Simulation summary

Ti3Ga7 in C2/m
functional: PBEsol
⟨dNN⟩ (Ga site, 12-fold coordination): 2.784 Å